PBE gives Cs2TlLaCl6 (Fm-3m) a calculated density of 3.354 g/cm^3, an avg. NN distance r$_{NN}$ of 3.086 Å, a cell length a of 11.76 Å and an average nearest-neighbor distance at the 6-coordinate Tl site of 3.106 Å.
PBEsol gives Cd2SeTe (P3m1) (+1.5% biaxial strain in the (0001) plane) (remark: without LO-TO splitting) a maximum zone-center phonon frequency (no LO-TO splitting) of 174 1/cm.
rigid-ion Morse (force field) gives TiSn$_2$Si$_3$O$_{12}$ (P2) (+2% equibiaxial strain in (100)) a mean atomic volume of 16.9 Å³/atom.
PBE predicts that MnFe$_2$Ge (Fm$\bar{3}$m) has an enthalpy of formation of -0.12 eV atom⁻¹.
PBE predicts that ZrSiC$_2$ (P6$_3$mc) has a hole effective mass m$_h$* harmonically averaged over directions of 0.230 m_0.
LDA gives rock-salt YN (-0.8% equibiaxial strain in (001)) an E$_{strain}$ of 2.349 meV atom⁻¹ and a ⟨σ$_∥$⟩ (tension positive) of -3.467 GPa.
PBE+U predicts that CoNi$_3$O$_6$ (Pm) has a mean atomic volume of 10.1 Å³/atom.
GLLB-SC gives anti-K2NiF4-type Ca$_4$Sb$_2$O an average electron effective mass of 0.26 m_0.
LAK gives Mg$_2$Bi$_2$O$_7$ (C2/m) a mean atomic volume of 15.0 Å³/atom.
r²SCAN predicts that Ba$_2$OsAlSe$_6$ (Fm$\bar{3}$m) has a mean atomic volume of 25.2 Å³/atom.
WC predicts that Hg2Zn5S6Se (R3m) (-2.25% biaxial strain in the (0001) plane) has an E$_{strain}$ of 7.807 meV atom⁻¹ and a ⟨σ$_∥$⟩ (tension positive) of -2.679 GPa.
PBEsol gives TiS$_2$ (I$\bar{4}$2d) (under 0.5 GPa) an average electron effective mass of 1.27 m_0. Experimentally, TiS2 (C6 (CdI2 type), P-3m1) has an electron mass of 1.5 m_e (9e+20 carriers per cm³, 298 K, n-type, slightly Ti-rich).